| compound | space group | theory | remark | result |
|---|---|---|---|---|
| CsBCl₃ | Pnnm, orthorhombic | r2SCAN+rVV10 shifted to the HSE06 gap | - | long-wavelength limit of the optical refractive index n∞ 1.70; high-frequency dielectric constant 2.90; n at 589 nm 1.72; long-wavelength Δn 0.048; refractive-index anisotropy at 589 nm 0.052; Abbe number Vd 51 |
| Ba₂NiTe₃O₁₂ | R3̄m, rhombohedral | r2SCAN+U shifted to the HSE06 gap | - | long-wavelength limit of the optical refractive index n∞ 1.92; high-frequency dielectric constant 3.67; n at 589 nm 1.96; long-wavelength Δn 0.063; refractive-index anisotropy at 589 nm 0.071; Abbe number Vd 27 |
| C₉H₈F₇NSi | P1̄, triclinic | r2SCAN+rVV10 shifted to the HSE06 gap | - | long-wavelength limit of the optical refractive index n∞ 1.61; high-frequency dielectric constant 2.60; n at 589 nm 1.64; long-wavelength Δn 0.213; refractive-index anisotropy at 589 nm 0.238; Abbe number Vd 32 |
| double perovskite Cs₂NaErCl₆ | - | r2SCAN+rVV10 shifted to the HSE06 gap | 4f levels left out | long-wavelength limit of the optical refractive index n∞ 1.68; high-frequency dielectric constant 2.82; n at 589 nm 1.70; Abbe number Vd 47; direct absorption edge (α = 1 μm⁻¹) 6.89 eV; theoretical absorption threshold measured from the band-gap energy 0.18 eV |
| Na₂C₆O₄Br₂·4H₂O | P1̄, triclinic | r2SCAN+rVV10 shifted to the HSE06 gap | - | long-wavelength limit of the optical refractive index n∞ 1.82; high-frequency dielectric constant 3.30; n at 589 nm 1.93; long-wavelength Δn 0.496; refractive-index anisotropy at 589 nm 0.645; direct absorption edge (α = 1 μm⁻¹) 2.38 eV |
| Cd4SeF6 | R-3m | r2SCAN shifted to the HSE06 gap | - | long-wavelength limit of the optical refractive index n∞ 2.04; high-frequency dielectric constant 4.16; n at 589 nm 2.04; long-wavelength Δn 0.195; refractive-index anisotropy at 589 nm 0.115; direct absorption edge (α = 1 μm⁻¹) 1.31 eV |
| vacancy-ordered double perovskite Cs₂TeCl₆ | Fm3̄m, cubic | r2SCAN+rVV10 shifted to the HSE06 gap | - | long-wavelength limit of the optical refractive index n∞ 1.99; high-frequency dielectric constant 3.97; n at 589 nm 2.09; Abbe number Vd 12; direct absorption edge (α = 1 μm⁻¹) 3.52 eV; theoretical absorption threshold measured from the band-gap energy 0.23 eV |
| Eu₂H₂IBr | P4mm, tetragonal | r2SCAN+rVV10 shifted to the HSE06 gap | - | long-wavelength limit of the optical refractive index n∞ 2.13; high-frequency dielectric constant 4.55; n at 589 nm 2.27; long-wavelength Δn 0.024; refractive-index anisotropy at 589 nm 0.039; direct absorption edge (α = 1 μm⁻¹) 2.58 eV |